Simulation summary

* CaTi2S4 (P2/m): DFT-PBEsol minimum distance from Ti to any other atom 2.406 Å
* baddeleyite-type TiO2: DFT-PBEsol minimum distance from Ti to any other atom 1.866 Å